| compound | space group | system | method | result |
|---|---|---|---|---|
| Zn$_7$Pt | No. 225 | (110) in-plane biaxial strain of +1.5% | vdW-DF3-opt2 | N(E) within ~0.2 eV of E$_F$ 0.254 states/eV per atom |
| AgScSe$_2$ | No. 164 | (10-10) in-plane biaxial strain of +1.5% | AM05 | direction-averaged hole mass m$_h$ (harmonic mean) 0.257 m_0; energy relative to the unstrained structure 3.225 meV/atom; half-trace of the in-plane stress tensor (compression negative) 1.609 GPa |
| Bi$_6$Sn$_3$SbAs$_2$ | No. 12 | - | HSE | N(E) within ~0.4 eV of E$_F$ 0.485 states/eV per atom |
| CdLi$_2$SiTe$_4$ | No. 121 | [001] axis strained uniaxially by -1.5% | B3LYP | calculated band gap E$_g$ 2.41 eV |
| Hf$_2$Si$_3$N$_5$ | No. 139 | - | SCAN | N(E) within ~0.2 eV of E$_F$ 0.179 states/eV per atom |
| ordered In$_{0.8}$Al$_{0.2}$P$_{0.8}$Sb$_{0.2}$ | No. 44 | at 4 GPa | r²SCAN | calculated minimum direct band gap 0.942 eV |
| SnPo | F-43m | - | DFT-LDA | E$_f$ 0.19 eV per atom |
| ordered Cd$_{0.4}$Hg$_{0.6}$Te | No. 119 | - | GGA-PBEsol | lowest optical phonon frequency at Γ (imaginary shown as negative) 21.06 cm^-1 |